First-principles data

When YIr2 (Fd-3m) is measured, a = 7.526 Å (MgCu2 type (C15)). At the PBE+D3 level, cubic Laves phase YIr₂ shows a lattice constant a of 7.512 Å.
When Mn2O3 (Pbca) is measured, the formation enthalpy is -1.99 eV/atom (orthorhombic). At the PET-OMATPES (a learned potential that was trained on r2SCAN), at its own relaxed structure and not DFT's level, Mn2O3 (Pbca) (remark: in space group Pa-3) shows a formation energy of -2.11 eV per atom.
At the BEEF-vdW level, corundum-type Ti₂O₃ shows a magnetic moment of 0.00 μB per atom.
When P4O10 (R3c) is measured, a = 10.29, c = 13.35 Å. According to rVV10, hexagonal P₄O₁₀ has a lattice constant a of 10.000 Å and a lattice constant c of 13.539 Å.